## CoFe4SiB2 (102) (space group I4/mcm, #140)
r²SCAN results
work function: 4.66 eV

## TiPb3O5 (space group P2_1, #4)
HSE results
calculated minimum direct band gap: 3.82 eV
crystallographic density Dx: 7.33 g/cm3
signed distance to the hull of all other phases (positive above): 19 meV atom⁻¹

## Co8N (space group Fm-3m, #225)
r²SCAN results
net spin moment: 1.49 μB/atom

## Rh6CaSi3As (space group P-6m2, #187)
r²SCAN results
volume: 14.7 A^3/atom

## Ga3S4 (space group P-43m, #215)
r2SCAN+rVV10 results
reflectance difference between polarizations at 633 nm: 0 points
mean interband contribution to Im ε between 800 and 2500 nm: 4.1
average C_abs/V of a small sphere in water (λ = 700–1350 nm): 30.6 μm² per μm³
average C_abs/V of a small sphere in water (λ = 400–700 nm): 2.4 μm² per μm³

## MnNiSn (space group F-43m)
G0W0@PBEsol results
G0W0/PBEsol hot-electron lifetime at 2 eV: 4.6 fs
electron inelastic mean free path at 2 eV (G0W0 on top of PBEsol): 1.8 nm
electron inelastic mean free path at 5 eV (G0W0 on top of PBEsol): 1.3 nm
quasihole lifetime at 2 eV from one-shot GW on top of PBEsol: 3.4 fs
hot-hole inelastic scattering length at 2 eV by G0W0 starting from PBEsol: 0.4 nm
ratio of majority-spin to minority-spin electron inelastic mean free paths at 2 eV (G0W0 on PBEsol): 6.8

## Co3Ga7 (space group Im-3m)
r²SCAN results
net spin moment: 0.00 μB/atom

## orthorhombic NdCoO3 (space group Pnma)
Meep, on r2SCAN with the gap of HSE06 results
ER of the wire-grid polarizer (WGP) at 248 nm: 18.4 dB
wire-grid polarizer transmittance at 248 nm: 53 %

## Hf8N5 (001) (space group P-4m2, #115)
r²SCAN results
surface energy per unit area: 1.73 J/m^2

## Ti4PN3 (space group P6_3/mmc, #194)
r²SCAN results
formation energy from the elements: -1.73 eV/atom

## Sc3RuSi3 (space group C2/m), temperature: 300
PET-MAD, anharmonic (SCPH), on a structure that the potential relaxed and DFT didn't results
static ω_min in the supercell (SCPH, ML potential, T = 300 K): 66 1/cm
SCPH static frequency of the lowest cell-doubling phonon at room temperature with an MLIP: 96 1/cm
degree of anharmonicity at room temperature with zero-point vibrations included (SCPH, ML potential): 0.18
vibrational free energy F_vib at room temperature (SCPH, ML potential): 8.3 meV atom⁻¹
minimum T with no imaginary phonon modes (SCPH + MLIP): 0.0 K
anharmonicity measure σ^A at room temperature without zero-point motion (SCPH, machine-learned potential): 0.17

## Hf5Ge3 (411) (space group I4/mcm, #140)
r²SCAN results
surface energy per unit area: 1.92 J/m^2

## SrGd2O4 (space group Pnma)
r²SCAN results
remark: without scattering by spins
BTE-calculated LTC along the a axis at room temperature using r2SCAN: 2.16 W m-1 K-1
lattice thermal conductivity along the b axis at room temperature (BTE, r2SCAN): 5.03 W m-1 K-1
lattice contribution to the c-axis thermal conductivity at room temperature from Boltzmann transport theory at the r2SCAN level: 2.06 W m-1 K-1
average lattice thermal conductivity κL at room temperature without isotope scattering (Boltzmann transport equation, r2SCAN): 3.10 W m-1 K-1
r2SCAN-BTE phonon thermal conductivity at room temperature, maximised over all directions: 5.03 W m-1 K-1

## KNd2NbO6 (space group P21/c)
HSE results
remark: 4f levels left out
calculated bandgap energy: 5.16 eV

## NiAs-type ScTe (10-12)
r²SCAN results
surface energy per unit area: 0.72 J/m^2

## PdMgCa (space group Pnma, #62)
r²SCAN results
ratio of the two largest principal plasma energies (smaller/larger): 0.94
integrated solar absorptance A_sol of an optically flat surface: 30 %
daylight transmittance at a film thickness of 200 nm: 0.00 %
localised surface plasmon Q factor (−ε1/ε2) for 555 nm light: 1.20
optical reflectance for 555 nm light: 70 %
reflectance difference between polarizations at 555 nm: 3 points

## Sb2S3 (space group P21/c)
HSE06, with r2SCAN's spin-orbit correction results
calculated band gap energy Eg of the photodiode material: 2.19 eV

## BiTi2Zr (space group Cmcm, #63)
r2SCAN+rVV10 results
volume: 20.7 A^3/atom

## BiO2 (space group C2/c, #15)
Boltzmann equation in the hybrid HSE06 results
relative weight of the Wigner coherence term in κ_lat at room temperature (BTE with the HSE06 hybrid functional): 7.02 %
highest-to-lowest directional ratio of lattice thermal conductivity κl at room temperature obtained by solving the BTE with HSE06: 1.53
lowest directional lattice thermal conductivity at room temperature from the Boltzmann transport equation with HSE06: 3.53 W m-1 K-1
average phonon broadening relative to mode frequency at room temperature from the BTE with the HSE06 hybrid functional: 2.49 %
average lattice thermal conductivity at room temperature from the Boltzmann transport equation (HSE06): 4.19 W m-1 K-1
orientation-averaged phonon thermal conductivity at room temperature for a crystallite size of 20 nm, calculated with the HSE06 hybrid functional: 2.2 W m-1 K-1

## Zr2SrBaO6 (space group I4mm, #107)
HSE06, of the electrons alone, at long wavelengths results
birefringence: 0.001
refractive index n: 2.027

## IrCoCa2O6 (space group P2_1/c, #14)
r²SCAN results
calculated bandgap energy: 0.23 eV

## ordered Mg0.2Cd0.8Se (space group I-4, #82), temperature: 300, mass of: Se, mass: 32.1
Boltzmann equation in r2SCAN+rVV10, with Se's mass set to 32.1 results
κl,avg (300 K, BTE, r2SCAN, mass of one element modified): 5.20 W m-1 K-1
lattice thermal conductivity along the most conductive direction at room temperature (BTE, r2SCAN, atomic mass of one element changed): 5.56 W m-1 K-1
lowest directional κL at room temperature (r2SCAN, phonon BTE, mass of one element altered): 4.47 W m-1 K-1
lattice thermal conductivity anisotropy κ_max/κ_min at room temperature with one element's mass changed (BTE, r2SCAN): 1.24
mean phonon thermal conductivity of the isotopically pure crystal at room temperature from the Boltzmann transport equation in r2SCAN, with the mass of one element altered: 5.29 W m-1 K-1
mean relative phonon linewidth at room temperature (BTE, r2SCAN, one element's mass changed): 1.27 %

## MgZn7O8 (space group P3m1)
r²SCAN results
electronic part of the relative permittivity at the r²SCAN level: 4.07

## Sr4TlO5 (space group I4/m, #87)
r2SCAN+rVV10 results
bulk modulus B: 96 GPa